Q: What does PET-OMAD-S (machine-learned potential) give for ordered Al$_{0.5}$Ga$_{0.5}$N (Cm, #8)?
A: The θ$_{D}$ from the mean sound velocity is 708.2 K.

Task: estimate the GGA-PBEsol result for In2Al2S5O (C2).
Answer: ρ 4.303 g/cc, mean nearest-neighbour (NN) spacing 2.249 Å, unit cell dimension a 10.73 Å, b lattice parameter 6.114 Å, lattice constant c 6.413 Å and β angle of the conventional unit cell 122.5 °